{"compound": "RuSi", "space_group": "Pm-3m, No. 221", "system": "sheared along [11-1] on (112), cell otherwise free to relax", "method": "r2SCAN", "normal strain εn across the shear plane at γ = 1.4% [%]": 0.4, "normal strain εn across the shear plane at γ = 3.5% [%]": 0.9, "normal strain εn across the shear plane at γ = 7% [%]": 2.0, "normal strain εn across the shear plane at γ = 10.5% [%]": 3.3}